Calculated properties

A neutral Cu vacancy (4-fold site) in Sr2AgCu3As4 [P-4m2] (30-atom cell, from the pure elements) was studied in PET-OMat-S (machine-learned potential), where its formation energy E_f equals 0.33 eV.

A neutral vacant phosphorus site in Nb4B2SnP [P-6m2] (32-atom supercell, referenced to the pure elements) was studied in SevenNet-0 (machine-learned potential), where its formation energy E_f equals 2.41 eV.

Within DFT-r2SCAN, a neutral vacant nitrogen site in ScHf4N4 [I4/m] (36-atom supercell, referenced to the pure elements) (remark: doubtful) is found to have a formation energy E_f of 4.01 eV.

Neutral antisite aluminum on the arsenic sublattice (site 1 of 3) in Ga2Al4As3Sb3 [Pm] (24-atom supercell, referenced to the pure elements) was studied in AM05 (remark: doubtful: it includes the strain energy of another functional's geometry), where its formation energy E_f equals 2.25 eV.

Within rVV10, a neutral Mo vacancy (next to 3 S and 3 Se) in Mo2SSe2Te [Pmn21] (24-atom cell, from the pure elements) is found to have a formation energy E_f of 4.57 eV.

Within MACE-MPA-0 (machine-learned potential), neutral oxygen in an interstitial position in ruthenium triiodide [P6_3/mcm] (24-atom supercell, I-rich conditions) (remark: doubtful: it includes the strain energy of another functional's geometry) is found to have a formation energy E_f of 0.12 eV.

Within SevenNet-0 (machine-learned potential), a neutral vacant magnesium site in Mg2GdNi9 [R-3m] (36-atom supercell, referenced to the pure elements) is found to have a formation energy E_f of 2.20 eV.

Neutral nitrogen in an interstitial position in calcite-type titanium(III) borate (40-atom supercell, referenced to the pure elements) was studied in SevenNet-0 (machine-learned potential), where its formation energy E_f equals 0.97 eV.

A neutral vacant yttrium site in MgY4Te5 [I4/m] (30-atom supercell, referenced to the pure elements) was studied in MACE-MPA-0 (machine-learned potential), where its formation energy E_f equals 0.40 eV.

Within DFT-r2SCAN, a neutral Co vacancy (6-fold site) in Co5NiSe8 [I-4m2] (28-atom cell, from the pure elements) is found to have a formation energy E_f of 1.60 eV.

Within DFT-PBEsol, a neutral Zn-on-Ca antisite in Ca2AgZn4Ge3 [P-4m2] (30-atom cell, from the pure elements) is found to have a formation energy E_f of 2.79 eV.

Within OFR2, a neutral H interstitial in Sr2NiAuN [P4/mmm] (30-atom cell, from the pure elements) (remark: doubtful: it includes the strain energy of another functional's geometry) is found to have a formation energy E_f of -0.03 eV.